Calculated properties

fluorinated β-Ga2O3(010), with 11.6 F per nm², ligand transfer F* + SiH2Cl2 → Cl* + SiH2FCl, which hands Cl to a top Ga atom (originally bonded to 3 F and 2 O), 1.37 nm² cell
functional: rev-vdW-DF2//r²SCAN+rVV10
remark: not checked against measurements; the surface is metastable, as it has a lower form
energy of the lowest-energy bound state located relative to the separated reactants: -1.46 eV

fluorinated wurtzite ZnO(10-10), with 11.9 F per nm², ligand transfer F* + CH3COCl → Cl* + CH3COF, which hands Cl to a top Zn atom (originally bonded to 4 F and 1 O), 1.34 nm² cell
functional: RPBE//r²SCAN+rVV10
remark: not checked against measurements; the surface is metastable, as it has a lower form
energy of the lowest-energy bound state located relative to the separated reactants: -0.26 eV
ΔE_rxn from the most strongly bound state found to the separated products: -0.27 eV